Calculated properties

| Compound | Symmetry | Case | Functional | Result |
|---|---|---|---|---|
| ZrRhPdAg | Pmmm | - | r2SCAN meta-GGA | spectral reflectance at 589 nm 61.94 %; refractive index n (λ = 589 nm) 5.821; extinction coefficient at 589 nm 3.827; refractive index n (λ = 193 nm) 1.131; extinction coefficient at 193 nm 1.997 |
| InAl2NAsP | Pc | m/n superlattice, m = 2, n = 2 | DFT (PBEsol) | spectral reflectance at 589 nm 28.90 %; refractive index n (λ = 589 nm) 3.284; extinction coefficient at 589 nm 0.349; refractive index n (λ = 193 nm) 1.545; extinction coefficient at 193 nm 2.510 |
| MnNiSeS | Pmm2 | m/n superlattice, m = 1, n = 1 | optPBE-vdW | spectral reflectance at 589 nm 41.43 %; refractive index n (λ = 589 nm) 2.772; extinction coefficient at 589 nm 2.169; refractive index n (λ = 193 nm) 1.641; extinction coefficient at 193 nm 1.333 |
| Zn2C | Fm-3m | - | DFT (PBEsol) | spectral reflectance at 589 nm 41.84 %; extinction coefficient at 589 nm 1.624; refractive index n (λ = 193 nm) 1.884; extinction coefficient at 193 nm 3.042 |
| AgCuAuInBi2 | Pm | m/n superlattice, m = 2, n = 2 | DFT (PBEsol) | spectral reflectance at 589 nm 70.09 %; refractive index n (λ = 589 nm) 1.951; extinction coefficient at 589 nm 4.169; refractive index n (λ = 193 nm) 0.887; extinction coefficient at 193 nm 1.833 |
| D019 Ti3Sn | P6_3/mmc | - | DFT (PBEsol) | spectral reflectance at 589 nm 51.55 %; refractive index n (λ = 589 nm) 3.000; extinction coefficient at 589 nm 2.962; refractive index n (λ = 193 nm) 1.430; extinction coefficient at 193 nm 2.467 |
| Sr2InSi | Amm2 | - | r²SCAN-L | spectral reflectance at 589 nm 44.77 %; refractive index n (λ = 589 nm) 3.120; extinction coefficient at 589 nm 2.370; refractive index n (λ = 193 nm) 1.054; extinction coefficient at 193 nm 1.651 |
| UCo2Ni2Sn | Imm2 | m/n superlattice, m = 1, n = 1 | r2SCAN meta-GGA | spectral reflectance at 589 nm 57.85 %; refractive index n (λ = 589 nm) 3.781; extinction coefficient at 589 nm 3.609; refractive index n (λ = 193 nm) 1.362; extinction coefficient at 193 nm 2.272 |
| NiHgGa | P4_2/mmc | - | DFT (PBEsol) | spectral reflectance at 589 nm 47.07 %; refractive index n (λ = 589 nm) 3.249; extinction coefficient at 589 nm 2.549; refractive index n (λ = 193 nm) 0.971; extinction coefficient at 193 nm 1.866 |
| Ti3Nb3Si2 | Pmm2 | m/n superlattice, m = 1, n = 1 | AM05 | spectral reflectance at 589 nm 57.96 %; refractive index n (λ = 589 nm) 3.714; extinction coefficient at 589 nm 3.621; refractive index n (λ = 193 nm) 1.575; extinction coefficient at 193 nm 2.423 |
| NbPd2 | Immm | - | r2SCAN meta-GGA | spectral reflectance at 589 nm 53.27 %; refractive index n (λ = 589 nm) 3.473; extinction coefficient at 589 nm 3.118; refractive index n (λ = 193 nm) 1.056; extinction coefficient at 193 nm 2.453 |